Calculated properties

Task: estimate the LDA result for Ge-site Bi in orthorhombic germanium monosulfide (No. 62) (1 in 16) (remark: doubtful: it includes the strain energy of another functional's geometry).
Answer: substitution energy 0.43 eV